Nb8CuNi3Ga12 in R-3m, no. 166 by PET-OMat-S (machine-learned potential) -> average volume per atom 15.0 Å^3/atom
CrFe2Si3 in Cmmm, no. 65 by HSE06 -> net magnetic moment μ 0.94 μB per atom
Hf2CrNi in P4/mmm by PBEsol -> C12 118.8 GPa, C13 110.0 GPa, C33 227.9 GPa, C44 56.55 GPa, largest on-site spin moment 0.591 μB, isotropic Poisson ratio (VRH) 0.339
tetragonal CHN in I4mm, no. 107, at p = 2 GPa by r2SCAN+D4 (remark: doubtful) -> hole effective mass (harmonic mean over directions) 2.138 m_0
GeBi2Se2Te2 in R-3m, no. 166 by PBEsol (remark: without LO-TO splitting) -> maximum zone-center phonon frequency (no LO-TO splitting) 156 1/cm
Yb2O2S in P-3m1, at 12 GPa by HSE06+BSE -> refractive index at λ = 589 nm from the Bethe–Salpeter equation 2.342
RbNa2Au3BiP in R3m, no. 160 by SevenNet-0 (machine-learned potential) (remark: doubtful: it relaxed to a cell whose proportions differ from the given one's by over 8%) -> bulk elastic modulus 19 GPa
Bi3As5Te6 in Pm, +2% biaxial strain in the (001) plane by N12 -> average volume per atom 29.7 Å^3/atom
SrPbH2O2ClBr in P3m1, no. 156 by HSE06 -> effective mass of electrons 0.51 m_0
MgAgZn2Te4 in Ama2, no. 40 by HSE06 -> DOS near EF (about ±0.4 eV) 0.346 states/eV per atom
titanium diselenide in R-3m, no. 166 by r2SCAN+D3(BJ) -> DOS near EF (about ±0.2 eV) 0.229 states/eV per atom, average Fermi velocity 3.279 10⁵ m/s
CsReF6 in R-3m by MS2 -> computed bandgap 0.00 eV
WNi7 in P-6m2, no. 187, +1.5% [1-100] uniaxial strain by SOGGA11 -> average volume per atom 12.2 Å^3/atom
MgCdHg2Se4 in P3m1, -3% biaxial strain in the (0001) plane by r²SCAN -> E_strain 13.72 meV atom⁻¹, average in-plane normal stress (+ tensile, − compressive) -2.526 GPa
gold(III) bromide in P2_1/c, no. 14 by RS-DDH -> computed Eg (direct) 1.556 eV
LiLa2AuO2S2 in P-4m2, no. 115 by PBEsol -> C13 57.15 GPa, C33 103.3 GPa, C44 29.06 GPa, isotropic Poisson ratio (VRH) 0.304, isotropic aggregate VP 4.370 km s⁻¹, transverse sound velocity vt of the polycrystalline aggregate 2.317 km s⁻¹